Computed values

r2SCAN run on rhombohedral MnPbTl2O6 (R3) finished: VB1–VB2 splitting in the spin channel of the VBM = 0.11 eV